Relaxed structures from a DFT study of these cases:
- an O vacancy with added N near the interface of amorphous HfO2 on amorphous In2O3
- an O vacancy near the interface of amorphous HfO2 on amorphous In2O3

They can include metastable forms and reference structures, such as a clean host or a free molecule. Learned potentials proposed many of the starting structures, and made any amorphous part.

A periodic cell (Hf40In52NO157, charge +5), relaxed in r2SCAN:
250
Lattice="11 0 0 0 11 0 0 0 26.2338" pbc="T T T"
O 9.518 7.157 0.231
Hf 7.704 8.168 0.213
O 5.833 9.468 0.245
Hf 5.677 5.451 0.334
O 0.004 4.589 0.413
In 1.846 5.685 0.518
O 3.96 6.409 0.476
In 9.811 0.264 0.646
O 1.049 0.841 0.573
O 7.709 0.933 0.741
O 2.72 3.689 0.983
O 2.782 9.685 1.117
In 4.284 8.268 1.342
In 5.72 0.343 1.4
In 0.757 2.92 1.422
O 3.775 1.28 1.586
O 6.558 7.136 1.597
O 8.675 9.379 1.629
O 9.897 2.008 1.926
In 10.758 8.325 1.868
O 1.549 7.216 2.031
In 7.91 2.869 2.057
O 5.616 4.577 2.106
In 2.129 0.156 2.472
O 6.103 1.996 2.675
In 4.214 3.055 2.697
O 0.982 4.715 2.917
O 0.223 10.152 3.046
O 8.206 4.684 3.18
O 5.631 10.161 3.228
O 1.344 1.94 3.307
O 4.324 7.436 3.341
In 7.515 9.218 3.304
In 6.338 6.02 3.456
In 10.146 5.355 3.598
In 2.39 6.398 3.731
O 10.023 7.465 3.697
In 10.284 1.458 3.968
O 8.252 1.979 4.108
O 3.522 4.496 4.146
O 7.117 7.626 4.475
O 2.697 10.537 4.503
In 6.351 0.929 4.605
In 1.621 3.569 4.645
O 4.348 1.978 4.662
In 4.27 9.018 4.796
O 10.439 3.442 4.92
O 7.93 10.413 4.944
In 0.804 9.539 4.994
O 2.273 8.012 5.208
In 8.153 3.714 5.308
O 6.347 5.048 5.396
O 1.326 5.571 5.533
In 8.911 7.558 5.575
O 10.76 0.446 5.713
O 9.213 5.537 5.689
In 4.797 3.669 5.828
In 3.244 0.83 6.133
O 5.127 10.647 6.137
O 6.71 2.423 6.253
O 1.894 2.553 6.464
O 10.384 8.838 6.469
O 4.615 7.883 6.616
In 9.036 10.545 6.651
In 10.805 4.793 6.826
In 2.643 6.694 6.907
O 4.142 5.154 7.208
In 5.984 6.306 7.152
O 7.571 7.884 7.178
O 4.253 2.266 7.512
In 0.379 1.567 7.557
O 1.929 10.856 7.622
O 9.873 3.096 7.718
In 5.738 9.347 7.804
In 6.092 1.407 7.971
O 1.508 4.97 8.13
O 7.464 10.765 8.087
O 10.183 0.048 8.41
In 2.949 3.576 8.466
O 9.87 5.945 8.493
O 1.675 7.65 8.5
In 0.48 9.326 8.499
O 7.243 5.153 8.607
In 8.249 7.188 9.035
O 5.889 7.654 9.08
O 4.785 10.895 9.057
O 1.562 2.091 9.402
In 9.098 4.01 9.424
In 2.77 0.306 9.582
In 0.657 6.148 9.582
O 9.708 8.7 9.642
O 6.54 2.237 9.835
In 8.721 10.819 9.941
O 4.099 4.284 10.028
In 6.13 4.314 10.159
O 1.467 9.887 10.399
O 10.757 4.548 10.633
O 9.447 1.818 10.67
O 6.777 9.993 10.851
In 5.578 0.752 11
In 5.834 7.852 11.085
In 0.427 2.609 11.155
O 7.976 7.228 11.176
O 7.969 4.244 11.273
O 3.588 0.959 11.445
O 0.687 7 11.513
In 9.814 8.156 11.727
O 5.805 5.748 11.774
In 3.747 5.113 11.896
O 3.699 7.304 11.934
In 2.027 8.605 11.871
O 9.186 10.202 11.945
O 2.004 3.965 11.951
In 8.317 2.521 12.366
O 6.772 1.101 12.742
In 0.273 5.292 12.816
In 7.703 5.778 12.82
O 0.927 1.361 12.964
In 3.002 2.25 12.995
O 10.256 3.516 13.03
In 7.281 10.085 12.973
O 4.709 3.406 13.129
O 5.934 8.529 13.059
O 9.533 6.761 13.386
O 0.21 9.001 13.362
In 10.282 10.899 13.529
O 3.11 9.16 13.581
Hf 4.399 7.631 14.008
O 9.127 1.58 14.128
O 3.835 5.66 14.053
O 7.387 3.943 14.188
O 1.555 3.893 14.435
O 6.309 6.424 14.58
O 8.666 9.607 14.611
O 3.456 1.031 14.72
Hf 0.162 2.575 14.683
O 0.786 6.379 14.733
In 2.058 10.486 14.7
Hf 5.376 4.317 14.768
O 5.639 10.415 14.959
Hf 10.513 7.901 15.075
O 0.349 0.477 15.335
N 4.914 9.489 15.365
Hf 2.401 5.401 15.543
Hf 8.147 2.551 15.648
O 9.779 3.747 15.77
O 1.216 8.892 15.778
O 6.083 2.675 16.04
O 3.665 3.691 15.989
O 3.37 7.278 15.986
O 9.055 6.526 16.142
Hf 4.794 1.116 16.265
O 4.119 9.87 16.284
Hf 7.068 6.813 16.432
Hf 8.271 10.161 16.548
O 9.12 0.979 16.622
O 0.932 2.472 16.681
O 5.669 5.322 16.724
O 9.849 8.987 16.895
O 6.877 8.669 16.977
O 6.374 0.184 17.277
Hf 9.4 4.901 17.386
O 1.861 5.083 17.419
Hf 2.293 8.392 17.373
Hf 0.123 0.854 17.53
O 3.441 1.109 17.628
O 8.074 3.388 17.568
Hf 2.565 3.146 17.742
O 0.713 7.366 18.037
Hf 6.264 4.076 18.115
O 1.226 10.228 18.105
O 7.614 5.787 18.223
O 4.499 3.262 18.569
O 8.484 10.185 18.714
O 10.677 4.527 18.786
O 1.455 1.696 19.027
Hf 10.245 8.688 18.97
O 3.312 9.145 19.014
Hf 6.443 9.885 18.955
O 10.014 1.618 19.056
Hf 1.279 5.849 19.419
O 3.167 6.48 19.427
O 5.924 8.026 19.35
Hf 2.863 0.162 19.464
O 2.193 3.937 19.662
O 9.011 7.396 19.746
O 4.947 10.871 19.855
O 6.1 4.603 20.082
Hf 0.195 2.985 20.19
Hf 7.15 6.56 20.253
Hf 8.898 0.611 20.444
O 10.471 10.058 20.39
O 0.458 7.578 20.523
Hf 4.058 7.814 20.48
O 7.189 1.882 20.558
Hf 4.13 3.648 20.563
O 3.615 1.721 20.84
O 7.179 10.305 20.942
O 0.31 4.98 21.167
O 8.478 5.201 21.18
O 1.937 10.754 21.233
O 9.556 2.529 21.353
O 5.47 6.806 21.456
Hf 5.651 0.825 21.58
Hf 7.485 3.561 21.818
Hf 0.855 9.156 21.824
O 3.225 4.77 21.939
Hf 9.9 6.584 21.867
O 1.084 2.526 21.983
O 7.831 7.61 21.985
O 2.769 8.126 21.983
O 5.393 2.885 22.142
O 9.237 0.211 22.394
O 10.006 8.576 22.647
O 4.241 10.946 22.709
Hf 2.477 1.118 22.84
Hf 8.025 9.613 22.875
Hf 1.334 4.481 23.018
O 6.447 4.882 23.084
O 0.706 6.547 23.107
Hf 10.21 1.839 23.319
Hf 6.45 6.883 23.384
O 6.755 0.383 23.462
O 8.182 2.858 23.522
Hf 4.445 4.456 23.608
O 6.137 8.908 23.561
O 0.783 0.628 23.777
O 2.991 2.879 23.795
O 1.174 9.084 23.849
O 9.282 6.295 23.861
O 4.542 6.498 23.898
O 10.756 3.721 23.986
Hf 2.621 7.358 23.993
O 2.513 5.27 24.485
Hf 5.011 10.34 24.529
Hf 10.47 7.923 24.697
O 3.124 0.479 24.849
O 8.549 9.034 24.765
O 3.527 8.945 24.923
O 9.338 1.197 25.043
Hf 7.409 1.855 25.124
In 9.416 4.815 25.365
O 6.908 6.585 25.363
O 5.036 3.885 25.457
O 5.485 1.138 25.578
O 1.27 7.359 25.578
Hf 1.781 10.144 25.597
In 3.566 2.277 25.875
O 7.805 3.692 26.216
O 10.862 9.514 26.221

A periodic cell (Hf40In52NO157, charge +5), relaxed in r2SCAN:
250
Lattice="11 0 0 0 11 0 0 0 26.2338" pbc="T T T"
O 9.531 7.162 0.237
Hf 7.71 8.163 0.221
Hf 5.728 5.423 0.34
O 5.828 9.447 0.277
O 10.993 4.604 0.434
In 1.858 5.676 0.507
O 3.994 6.366 0.484
In 9.8 0.264 0.635
O 1.052 0.853 0.568
O 7.709 0.939 0.739
O 2.728 3.68 0.985
O 2.762 9.702 1.108
In 4.224 8.254 1.278
In 5.735 0.325 1.408
In 0.763 2.916 1.394
O 3.798 1.276 1.591
O 6.64 7.085 1.606
O 8.686 9.393 1.63
In 10.789 8.331 1.849
O 9.906 2.01 1.911
In 7.92 2.867 2.048
O 1.593 7.234 2.013
O 5.654 4.554 2.117
In 2.144 0.169 2.459
O 6.128 1.983 2.676
In 4.242 3.051 2.691
O 1.018 4.74 2.9
O 0.249 10.159 3.046
O 8.238 4.669 3.182
O 1.365 1.953 3.288
O 4.355 7.45 3.293
In 7.546 9.203 3.308
O 5.679 10.179 3.272
In 6.382 6.008 3.449
In 10.169 5.362 3.558
In 2.435 6.405 3.703
O 10.033 7.471 3.67
In 10.317 1.454 3.94
O 8.288 1.965 4.105
O 3.563 4.501 4.137
O 7.132 7.62 4.489
O 2.755 10.546 4.486
In 6.402 0.931 4.599
In 1.652 3.588 4.612
O 4.399 1.981 4.658
In 4.321 9.023 4.751
O 10.476 3.448 4.899
In 0.861 9.55 4.978
O 7.97 10.389 4.965
O 2.321 8.022 5.181
In 8.21 3.703 5.309
O 6.395 5.037 5.392
O 1.368 5.588 5.512
In 8.95 7.568 5.56
O 10.804 0.451 5.685
O 9.244 5.55 5.667
In 4.841 3.669 5.817
In 3.304 0.835 6.114
O 5.211 10.683 6.169
O 6.764 2.415 6.256
O 1.965 2.572 6.417
O 10.447 8.831 6.456
O 4.665 7.894 6.567
In 9.094 10.528 6.643
In 10.838 4.831 6.796
In 2.695 6.696 6.867
In 6.033 6.319 7.113
O 4.184 5.164 7.184
O 7.617 7.932 7.167
In 0.438 1.617 7.474
O 4.297 2.271 7.511
O 2.011 10.848 7.58
O 9.894 3.121 7.661
In 5.781 9.341 7.772
In 6.132 1.385 7.953
O 1.524 4.96 8.106
O 7.574 10.77 8.198
O 10.333 0.058 8.327
In 2.993 3.595 8.435
O 9.894 5.995 8.476
O 1.756 7.634 8.477
In 0.569 9.302 8.455
O 7.272 5.178 8.585
In 8.256 7.23 9.04
O 5.92 7.66 9.041
O 4.853 10.883 9.061
O 1.593 2.108 9.327
In 9.12 4.051 9.368
In 2.799 0.313 9.538
In 0.7 6.152 9.558
O 9.749 8.739 9.613
O 6.532 2.24 9.805
In 8.967 10.967 9.854
O 4.11 4.369 9.989
In 6.14 4.307 10.113
O 1.521 9.873 10.366
O 9.506 1.926 10.558
O 10.757 4.571 10.606
In 5.518 0.777 10.994
In 0.496 2.65 11.083
In 5.721 7.799 11.054
O 7.98 4.296 11.223
O 7.902 7.336 11.185
O 3.532 1.054 11.382
O 6.229 9.799 11.368
O 0.724 7.005 11.47
O 5.814 5.757 11.742
In 9.804 8.158 11.687
O 9.221 10.294 11.826
O 1.987 4.011 11.925
In 3.763 5.096 11.899
In 2.031 8.623 11.898
O 3.778 7.334 12.007
In 8.409 2.594 12.314
O 6.841 1.246 12.55
In 0.252 5.298 12.765
In 7.67 5.745 12.82
O 0.874 1.407 12.862
In 2.948 2.252 13.021
O 10.223 3.538 13.033
In 7.473 10.341 12.962
O 4.674 3.414 13.067
O 0.168 8.937 13.245
O 9.484 6.73 13.313
In 10.429 10.876 13.477
O 3.101 9.101 13.621
O 6.09 8.735 13.702
O 3.7 5.587 14.046
O 9.091 1.49 14.058
O 7.339 3.933 14.217
Hf 4.22 7.494 14.209
O 1.55 3.797 14.408
O 6.168 6.409 14.549
N 5.509 9.365 14.627
O 8.755 9.567 14.564
O 3.51 1.064 14.673
Hf 0.116 2.542 14.673
O 0.718 6.315 14.659
Hf 5.279 4.152 14.814
O 5.947 10.514 14.808
In 2.208 10.439 14.903
Hf 10.448 7.871 15.041
O 0.414 0.472 15.287
Hf 8.046 2.453 15.591
Hf 2.276 5.33 15.564
O 1.098 8.803 15.719
O 9.721 3.64 15.751
O 5.971 2.424 15.896
O 3.583 3.743 16.02
O 3.3 7.199 15.989
O 9.039 6.407 16.086
Hf 4.693 0.745 16.336
Hf 7.065 6.704 16.385
O 3.605 9.961 16.467
O 9.089 0.901 16.569
Hf 8.253 10.07 16.551
O 0.899 2.466 16.683
O 5.702 5.2 16.696
O 6.864 8.554 16.881
O 9.781 8.853 16.892
O 6.366 0.035 17.319
Hf 2.326 8.569 17.329
Hf 9.364 4.795 17.36
O 1.75 5.063 17.441
Hf 0.06 0.875 17.528
O 7.991 3.297 17.504
O 3.49 1.237 17.772
Hf 2.536 3.127 17.781
O 0.767 7.414 18.093
O 1.149 10.253 18.07
Hf 6.261 4.046 18.183
O 7.613 5.73 18.225
O 4.441 3.412 18.598
O 8.484 10.137 18.699
O 10.605 4.52 18.812
O 9.943 1.642 19.041
O 1.385 1.674 19.048
Hf 10.261 8.657 18.964
Hf 6.437 9.833 19
O 3.142 9.092 19.179
O 5.874 7.977 19.325
Hf 1.254 5.86 19.408
Hf 2.826 0.16 19.489
O 3.192 6.317 19.56
O 2.126 3.906 19.69
O 9 7.385 19.752
O 4.918 10.823 19.861
O 6.109 4.603 20.133
Hf 0.158 2.991 20.2
Hf 7.151 6.556 20.258
Hf 8.886 0.596 20.443
O 10.465 10.055 20.381
O 7.163 1.882 20.548
Hf 4.02 7.753 20.512
Hf 4.08 3.691 20.582
O 0.436 7.564 20.561
O 3.607 1.731 20.829
O 7.173 10.303 20.946
O 0.283 4.982 21.188
O 8.46 5.202 21.208
O 1.904 10.787 21.271
O 9.528 2.517 21.362
O 5.489 6.807 21.481
Hf 5.619 0.834 21.563
Hf 7.459 3.56 21.826
Hf 0.844 9.159 21.822
Hf 9.892 6.585 21.871
O 1.052 2.528 22.011
O 3.191 4.782 21.985
O 7.83 7.623 21.989
O 2.752 8.113 22.018
O 5.365 2.892 22.146
O 9.235 0.207 22.396
O 10.005 8.583 22.657
O 4.229 10.951 22.713
Hf 2.458 1.129 22.858
Hf 8.025 9.613 22.889
Hf 1.311 4.488 23.037
O 6.437 4.871 23.118
O 0.68 6.541 23.147
Hf 10.199 1.843 23.322
Hf 6.457 6.877 23.386
O 6.742 0.39 23.458
O 8.173 2.86 23.529
Hf 4.434 4.459 23.632
O 6.141 8.905 23.583
O 0.776 0.638 23.822
O 2.979 2.884 23.817
O 9.257 6.305 23.87
O 4.539 6.499 23.908
O 1.171 9.088 23.851
O 10.738 3.719 24.014
Hf 2.619 7.359 24.006
O 2.499 5.272 24.515
Hf 5.008 10.342 24.521
Hf 10.471 7.919 24.696
O 3.128 0.479 24.85
O 8.556 9.041 24.775
O 3.528 8.94 24.948
O 9.32 1.194 25.041
Hf 7.395 1.855 25.118
In 9.408 4.826 25.371
O 6.912 6.592 25.367
O 5.047 3.864 25.47
O 5.486 1.117 25.588
O 1.272 7.373 25.596
Hf 1.765 10.162 25.58
In 3.573 2.27 25.88
O 7.787 3.712 26.223
O 10.86 9.524 26.224

A periodic cell (Hf40In52NO157, charge +5), relaxed in HSE06:
250
Lattice="11 0 0 0 11 0 0 0 26.2338" pbc="T T T"
O 10.86 9.519 0.005
Hf 7.704 8.16 0.238
Hf 5.636 5.491 0.343
O 9.513 7.185 0.268
O 5.793 9.468 0.276
O 0.005 4.56 0.407
In 1.824 5.669 0.527
O 3.924 6.437 0.479
O 1.033 0.854 0.582
In 9.808 0.261 0.657
O 7.713 0.915 0.746
O 2.71 3.683 0.983
O 2.748 9.71 1.111
In 4.225 8.29 1.338
In 5.718 0.354 1.41
In 0.754 2.91 1.434
O 3.776 1.295 1.601
O 6.555 7.106 1.587
O 8.654 9.379 1.658
O 9.898 1.986 1.949
In 10.761 8.317 1.882
O 1.539 7.19 2.034
In 7.926 2.859 2.054
O 5.595 4.604 2.112
In 2.115 0.165 2.475
O 6.113 2.016 2.664
In 4.225 3.069 2.699
O 0.968 4.7 2.922
O 0.25 10.114 3.052
O 8.221 4.679 3.177
O 1.329 1.938 3.317
O 4.296 7.505 3.33
In 7.509 9.269 3.334
O 5.646 10.213 3.253
In 6.397 6.019 3.438
In 10.153 5.348 3.609
In 2.392 6.413 3.735
O 10.051 7.436 3.705
In 10.279 1.497 3.999
O 8.251 2.01 4.118
O 3.507 4.506 4.139
O 7.17 7.628 4.439
O 2.691 10.553 4.517
In 6.347 0.963 4.606
In 1.624 3.576 4.641
O 4.36 2.013 4.665
In 4.251 9.044 4.804
O 10.445 3.455 4.938
In 0.808 9.55 4.998
O 7.917 10.456 4.963
O 2.269 8.017 5.218
In 8.136 3.74 5.298
O 6.342 5.073 5.385
O 1.335 5.569 5.539
In 8.932 7.545 5.568
O 10.75 0.453 5.715
O 9.22 5.529 5.704
In 4.792 3.703 5.824
In 3.247 0.856 6.13
O 5.114 10.677 6.144
O 6.705 2.455 6.251
O 1.884 2.544 6.449
O 10.377 8.851 6.449
O 4.632 7.918 6.612
In 9.04 10.546 6.652
In 10.819 4.782 6.828
In 2.641 6.7 6.902
In 5.988 6.337 7.144
O 4.151 5.191 7.195
O 7.589 7.867 7.166
O 4.254 2.304 7.5
In 0.393 1.56 7.567
O 1.934 10.871 7.633
O 9.917 3.103 7.758
In 5.738 9.376 7.802
In 6.088 1.423 7.95
O 1.519 4.966 8.135
O 7.468 10.783 8.073
O 10.191 0.037 8.408
In 2.958 3.585 8.481
O 9.876 5.941 8.5
O 1.647 7.641 8.473
In 0.493 9.334 8.507
O 7.242 5.183 8.612
In 8.262 7.199 9.022
O 4.792 10.919 9.04
O 5.904 7.696 9.075
O 1.585 2.089 9.41
In 9.118 4.041 9.425
In 2.784 0.305 9.585
In 0.66 6.146 9.575
O 9.723 8.694 9.645
O 6.523 2.255 9.805
In 8.734 10.811 9.939
O 4.114 4.311 10.021
In 6.14 4.32 10.142
O 1.522 9.856 10.385
O 10.779 4.546 10.631
O 9.473 1.793 10.683
O 6.807 10.019 10.825
In 5.604 0.761 10.972
In 5.85 7.826 11.075
In 0.439 2.612 11.152
O 7.984 7.218 11.16
O 7.977 4.229 11.258
O 3.624 0.956 11.431
O 0.683 6.994 11.507
In 9.811 8.146 11.727
O 5.82 5.736 11.771
In 3.761 5.089 11.904
O 3.699 7.276 11.935
In 2.033 8.579 11.867
O 9.197 10.183 11.945
O 2.022 3.941 11.958
In 8.343 2.511 12.345
O 6.799 1.102 12.707
In 0.287 5.286 12.819
In 7.714 5.761 12.808
In 7.282 10.088 12.943
O 0.931 1.367 12.955
In 3.016 2.217 12.981
O 10.259 3.526 13.021
O 5.909 8.556 13.015
O 4.694 3.401 13.136
O 9.524 6.755 13.373
O 0.193 9.001 13.369
In 10.268 10.896 13.533
O 3.089 9.146 13.572
Hf 4.399 7.625 13.99
O 9.137 1.591 14.116
O 3.837 5.659 14.056
O 7.382 3.962 14.19
O 1.531 3.922 14.437
O 6.3 6.453 14.572
O 8.634 9.633 14.603
O 3.442 1.013 14.721
Hf 0.165 2.575 14.668
O 0.787 6.39 14.716
In 2.047 10.47 14.694
Hf 5.37 4.319 14.766
O 5.625 10.405 14.943
Hf 10.516 7.897 15.069
O 0.349 0.472 15.318
N 4.907 9.495 15.351
Hf 2.398 5.407 15.543
Hf 8.145 2.552 15.631
O 9.776 3.734 15.77
O 1.212 8.889 15.782
O 6.076 2.659 16.015
O 3.659 3.707 15.989
O 3.359 7.281 15.982
O 9.056 6.513 16.143
Hf 4.792 1.105 16.262
O 4.133 9.858 16.268
Hf 7.072 6.81 16.424
Hf 8.265 10.16 16.55
O 9.115 0.977 16.611
O 0.94 2.46 16.666
O 5.685 5.314 16.706
O 9.84 8.984 16.89
O 6.885 8.658 16.987
O 6.366 0.168 17.273
Hf 9.395 4.886 17.382
O 1.849 5.082 17.416
Hf 2.283 8.389 17.381
Hf 0.125 0.854 17.52
O 8.057 3.385 17.548
O 3.455 1.118 17.634
Hf 2.562 3.148 17.736
O 0.701 7.37 18.047
Hf 6.262 4.081 18.114
O 1.24 10.238 18.091
O 7.609 5.78 18.221
O 4.495 3.278 18.568
O 8.478 10.184 18.715
O 10.669 4.518 18.785
O 1.458 1.699 19.015
Hf 10.223 8.675 18.973
O 3.31 9.149 19.012
Hf 6.441 9.877 18.958
O 10.022 1.603 19.058
Hf 1.267 5.842 19.418
O 3.142 6.503 19.418
O 5.915 8.024 19.363
Hf 2.86 0.162 19.465
O 2.192 3.937 19.657
O 8.981 7.4 19.75
O 4.949 10.86 19.865
O 6.098 4.6 20.081
Hf 0.197 2.976 20.189
Hf 7.143 6.556 20.267
Hf 8.902 0.602 20.45
O 10.47 10.043 20.387
O 0.428 7.564 20.528
Hf 4.045 7.817 20.481
O 7.196 1.875 20.579
Hf 4.131 3.638 20.563
O 3.617 1.713 20.84
O 7.182 10.301 20.947
O 0.305 4.961 21.163
O 8.471 5.195 21.193
O 1.935 10.744 21.236
O 9.569 2.499 21.356
O 5.457 6.81 21.457
Hf 5.66 0.813 21.585
Hf 7.475 3.558 21.834
Hf 0.844 9.144 21.829
O 3.227 4.756 21.936
Hf 9.899 6.569 21.889
O 1.091 2.513 21.981
O 7.824 7.588 22.014
O 2.753 8.13 21.981
O 5.394 2.879 22.136
O 9.243 0.186 22.397
O 9.998 8.553 22.659
O 4.246 10.956 22.722
Hf 2.488 1.119 22.836
Hf 8.02 9.601 22.888
Hf 1.341 4.468 23.008
O 6.433 4.883 23.086
O 0.726 6.534 23.078
Hf 10.215 1.814 23.319
Hf 6.413 6.888 23.391
O 6.756 0.371 23.471
O 8.189 2.844 23.526
Hf 4.432 4.452 23.617
O 6.126 8.912 23.566
O 0.8 0.616 23.783
O 2.997 2.876 23.795
O 9.326 6.268 23.897
O 4.517 6.495 23.904
O 1.147 9.068 23.863
O 10.767 3.692 23.976
Hf 2.592 7.351 24
O 2.507 5.258 24.475
Hf 4.999 10.338 24.544
Hf 10.455 7.919 24.723
O 8.534 9.016 24.775
O 3.131 0.499 24.86
O 3.493 8.962 24.919
O 9.347 1.17 25.043
Hf 7.422 1.831 25.131
In 9.438 4.752 25.345
O 6.884 6.596 25.363
O 5.031 3.901 25.469
O 5.492 1.135 25.59
O 1.24 7.315 25.575
Hf 1.76 10.178 25.582
In 3.579 2.286 25.885
O 7.851 3.645 26.216

A periodic cell (Hf40In52O158), relaxed in r2SCAN:
250
Lattice="11 0 0 0 11 0 0 0 26.2338" pbc="T T T"
O 10.881 9.5 0.009
Hf 7.716 8.149 0.208
Hf 5.573 5.495 0.323
O 9.524 7.157 0.261
O 5.838 9.479 0.254
O 10.99 4.585 0.405
O 3.887 6.466 0.525
In 9.838 0.244 0.627
O 1.065 0.843 0.567
In 1.805 5.709 0.569
O 7.733 0.88 0.742
O 2.719 3.691 0.991
O 2.792 9.684 1.113
In 5.729 0.354 1.387
In 0.762 2.923 1.416
In 4.321 8.303 1.417
O 3.78 1.283 1.592
O 6.496 7.199 1.64
O 8.663 9.344 1.666
O 9.903 1.996 1.888
In 10.718 8.331 1.895
In 7.926 2.875 2.04
O 5.575 4.617 2.101
O 1.505 7.253 2.077
In 2.121 0.158 2.449
O 6.098 2.028 2.637
In 4.185 3.078 2.697
O 1.01 4.759 2.896
O 8.252 4.734 3.022
O 0.195 10.191 3.062
O 5.62 10.17 3.219
O 1.369 1.959 3.288
In 7.482 9.18 3.331
In 6.494 5.942 3.45
O 4.251 7.504 3.394
In 10.149 5.341 3.615
O 10.027 7.463 3.742
In 2.355 6.442 3.785
In 10.283 1.429 3.912
O 8.243 1.998 4.088
O 3.496 4.514 4.175
O 7.155 7.577 4.502
O 2.673 10.559 4.497
In 6.334 0.949 4.566
O 4.342 1.997 4.647
In 1.568 3.609 4.663
O 10.423 3.421 4.759
In 4.228 9.045 4.852
O 7.89 10.432 4.935
In 0.785 9.586 5.032
O 2.233 8.045 5.279
O 6.411 5.003 5.41
In 8.293 3.579 5.511
O 1.264 5.59 5.564
O 10.707 0.468 5.69
O 9.224 5.49 5.67
In 8.951 7.52 5.651
In 4.793 3.71 5.815
In 3.195 0.866 6.132
O 6.685 2.38 6.222
O 5.089 10.679 6.161
O 1.827 2.552 6.438
O 10.361 8.892 6.469
O 4.612 7.905 6.638
In 8.985 10.549 6.662
In 10.752 4.941 7.017
In 2.617 6.727 6.99
In 6.015 6.33 7.146
O 4.173 5.189 7.234
O 7.576 7.885 7.188
O 9.626 3.101 7.418
In 0.321 1.585 7.529
O 4.205 2.329 7.466
O 1.876 10.888 7.603
In 5.997 1.358 7.88
In 5.718 9.32 7.879
O 1.565 5.02 8.131
O 7.397 10.755 8.076
O 10.08 6.468 8.299
O 10.116 0.102 8.394
In 2.962 3.605 8.54
O 7.278 5.138 8.587
O 1.694 7.696 8.574
In 0.37 9.271 8.575
O 4.7 10.94 9.012
In 8.266 7.161 9.086
O 5.936 7.63 9.111
In 8.69 3.484 9.332
O 1.5 2.158 9.358
In 2.655 0.337 9.598
O 6.62 2.37 9.608
In 0.701 6.065 9.71
O 9.559 8.856 9.69
O 10.447 4.356 9.962
In 8.617 10.799 9.993
O 4.037 4.184 10.182
In 6.029 4.476 10.173
O 1.341 9.977 10.438
O 9.324 1.8 10.626
O 6.675 9.994 10.842
In 5.575 0.801 10.87
In 0.349 2.883 11.082
O 7.918 7.297 11.182
In 5.676 7.995 11.167
O 3.596 1.119 11.337
O 7.831 4.259 11.288
O 3.565 7.429 11.253
O 0.458 7.153 11.445
O 1.662 4.733 11.524
O 5.731 5.888 11.732
In 9.685 8.268 11.809
In 1.993 8.603 11.865
In 3.649 5.417 11.957
O 9.034 10.288 12.058
In 8.277 2.586 12.421
O 6.726 1.19 12.506
O 0.961 1.601 12.737
In 7.67 5.853 12.741
O 10.225 3.685 12.862
In 0.223 5.512 12.946
In 3.04 2.237 13.029
O 4.444 3.707 13.115
O 5.829 8.674 13.189
In 7.195 10.255 13.222
In 10.489 0.001 13.325
O 0.206 9.053 13.288
O 9.498 6.793 13.404
O 3.119 9.087 13.551
O 9.268 1.579 14.011
O 7.204 3.515 14.156
O 1.588 3.959 14.225
O 3.977 6.098 14.16
O 3.651 1.028 14.6
Hf 0.122 2.671 14.602
O 6.713 6.044 14.576
O 0.783 6.461 14.735
Hf 4.523 8.109 14.717
O 8.742 9.31 14.673
Hf 5.393 4.343 14.799
In 2.246 10.447 14.827
O 6.895 0.373 15.142
O 0.503 0.564 15.133
Hf 10.443 8.047 15.123
Hf 2.428 5.529 15.521
Hf 7.935 2.232 15.603
O 9.684 3.664 15.641
O 1.2 8.85 15.721
O 6.172 8.447 15.845
O 3.59 3.879 15.927
O 3.864 9.774 16.08
Hf 4.928 0.642 16.19
O 5.899 2.629 16.246
O 9.236 6.56 16.264
O 3.342 7.204 16.332
Hf 7.152 6.858 16.44
Hf 8.083 10.097 16.478
O 9.136 0.859 16.584
O 0.891 2.467 16.602
O 5.699 5.382 16.703
O 10.054 9.408 16.896
Hf 9.4 4.763 17.282
Hf 0.087 0.779 17.395
O 1.735 5.081 17.368
Hf 2.274 8.543 17.386
O 8.04 3.257 17.461
O 6.252 10.741 17.475
O 3.665 1.193 17.623
Hf 2.57 3.146 17.643
O 7.844 8.393 17.755
O 1.529 10.439 17.868
Hf 6.242 4.01 17.995
O 0.661 7.51 18.133
O 7.653 5.638 18.24
O 4.401 3.466 18.551
O 10.608 4.47 18.788
Hf 9.916 8.638 18.8
O 8.483 10.4 18.814
O 10.083 1.571 19.036
O 1.499 1.692 18.951
Hf 6.575 9.69 19.116
O 3.173 9.06 19.201
Hf 2.927 0.172 19.366
Hf 1.209 5.845 19.368
O 5.843 7.851 19.366
O 2.132 3.911 19.634
O 3.15 6.288 19.57
O 9.069 7.2 19.896
O 4.968 10.735 19.905
Hf 0.242 2.942 20.129
O 6.142 4.477 20.079
Hf 7.153 6.412 20.207
O 10.507 9.905 20.24
Hf 8.947 0.607 20.425
Hf 4.096 3.681 20.521
Hf 4.034 7.685 20.508
O 7.21 1.803 20.59
O 0.522 7.422 20.657
O 3.673 1.715 20.779
O 7.19 10.244 21.054
O 0.29 4.918 21.186
O 1.935 10.76 21.207
O 9.587 2.494 21.34
O 8.435 5.141 21.288
Hf 5.628 0.783 21.53
O 5.489 6.66 21.506
Hf 0.856 9.105 21.725
Hf 7.456 3.493 21.827
Hf 9.908 6.537 21.834
O 1.095 2.474 21.99
O 3.201 4.728 21.981
O 7.809 7.6 21.986
O 2.797 8.07 22.047
O 5.379 2.858 22.145
O 9.335 0.124 22.37
O 10.021 8.529 22.636
O 4.264 10.932 22.727
Hf 2.477 1.068 22.818
Hf 8.053 9.561 22.878
Hf 1.324 4.45 23.02
O 6.47 4.784 23.199
O 0.651 6.46 23.216
Hf 10.238 1.789 23.282
Hf 6.502 6.803 23.374
O 6.793 0.321 23.514
O 8.215 2.772 23.508
Hf 4.449 4.402 23.613
O 6.168 8.833 23.636
O 0.821 0.6 23.82
O 3.002 2.825 23.813
O 1.165 9.04 23.816
O 9.209 6.285 23.89
O 10.758 3.658 24.003
O 4.576 6.438 23.971
Hf 2.636 7.314 24.007
O 2.507 5.232 24.507
Hf 5.039 10.308 24.532
Hf 10.48 7.874 24.679
O 8.589 9.017 24.796
O 3.147 0.433 24.865
O 3.535 8.917 24.912
O 9.369 1.121 25.018
Hf 7.443 1.771 25.1
In 9.404 4.755 25.324
O 6.899 6.559 25.418
O 4.985 3.889 25.509
O 5.493 1.135 25.58
O 1.288 7.382 25.606
Hf 1.791 10.091 25.556
In 3.547 2.248 25.874
O 7.845 3.599 26.181
